First-principles data

We ran r²SCAN on the Ti-V-Al compound TiVAl6 (#123) and found that its shear modulus G is 106 GPa and its Young modulus is 247 GPa.
When the Ni-Sn compound NiSn (#194) is calculated with r²SCAN, the shear modulus G is 55 GPa and the Young modulus is 145 GPa.